Calculations on Cd1 Cu2 Se1 Sn1 Te3 [#8] with DFT-HSE06 yield a computed lowest direct bandgap of 0.61 eV.

With DFT-HSE06, we obtain for InGa3As4 [P-43m] a computed lowest direct bandgap of 0.92 eV and a computed E_gap with SO coupling of 0.79 eV. When In0.25Ga0.75As (alloy, F-43m) is measured, the band gap is 1.18 eV (film, strained on GaAs, optical measurement).

With DFT-HSE06, we obtain for ZnGa₂O₄ spinel a computed lowest direct bandgap of 4.61 eV and a computed E_gap with SO coupling of 4.40 eV.

Calculations on Cd(C₅H₃O₂N₂)(N₃) [#14] with DFT-HSE06 yield a computed lowest direct bandgap of 3.29 eV.